Simulation summary

Compound & Space group & System & Method & Remark & Highest optical phonon frequency at Γ [1/cm] & measured \\
\hline
monoclinic Hg3 S2 Se1 & C2, no. 5 & - & MACE-MPA-0+D3(BJ) (machine-learned potential) & without LO-TO splitting & 319 & - \\
tetragonal Ca1 Cd1 F4 & P4/mmm, no. 123 & +1.6% biaxial strain in the (100) plane & DFT-PBE & without LO-TO splitting & 366 & - \\
tetragonal Bi1 Li1 O6 Ti2 & P4/mmm, no. 123 & - & SevenNet-0+D3(BJ) (machine-learned potential) & without LO-TO splitting & 779 & - \\
CdZnSe2 & R3m & on the lattice of CdZnS2 & DFT-PBE & without LO-TO splitting & 249 & - \\
orthorhombic Fe1 Mn1 Ni1 Pd1 & Pmmm, no. 47 & - & MACE-MPA-0 (machine-learned potential) & without LO-TO splitting & 248 & - \\
monoclinic S4 Sn1 Zr1 & P2/m, no. 10 & -2% uniaxial strain along [001] & DFT (LDA) & without LO-TO splitting & 342 & - \\
orthorhombic Ni2 Pd1 & Immm, no. 71 & - & MACE-MPA-0 (machine-learned potential) & without LO-TO splitting & 215 & - \\
trigonal Al1 B1 N1 P1 & P3m1, no. 156 & +2% biaxial strain in the (0001) plane, other dimensions held & PET-OMat-S (machine-learned potential) & without LO-TO splitting & 822 & - \\
tetragonal Co2 Ni1 Si6 & I4/mmm, no. 139 & +2% uniaxial strain along [100], other dimensions held & MACE-MPA-0 (machine-learned potential) & without LO-TO splitting & 358 & - \\
rhombohedral Br1 Cl1 Li1 Na1 & R3m, no. 160 & -0.75% uniaxial strain along [0001] & DFT-PBE & without LO-TO splitting & 289 & - \\
C & R-3m & +1% uniaxial strain along [11-20], other dimensions held & GFN1-xTB (tight binding) & without LO-TO splitting & 1485 & unstrained C (diamond, Fd-3m): highest zone-centre phonon = 1331 cm⁻¹ (Raman) \\
GaAlNP & P3m1 & - & DFT-PBEsol & without LO-TO splitting & 659 & - \\
cubic Au2 F6 In1 Sc1 & Fm3̄m, no. 225 & - & PET-MAD-S 1.6 (machine-learned potential) & without LO-TO splitting & 471 & - \\
trigonal Al2 In1 N3 & P3m1, no. 156 & -4.5% biaxial strain in the (0001) plane, other dimensions held & DFT-PBEsol & without LO-TO splitting & 863 & - \\
orthorhombic In2 N5 Sc2 Y1 & Imm2, no. 44 & -0.8% biaxial strain in the (001) plane & DFT-r2SCAN & without LO-TO splitting & 617 & - \\
trigonal Al1 N2 Nb1 & P3̄m1, no. 164 & +2.4% biaxial strain in the (0001) plane & MACE-MPA-0 (machine-learned potential) & without LO-TO splitting & 614 & - \\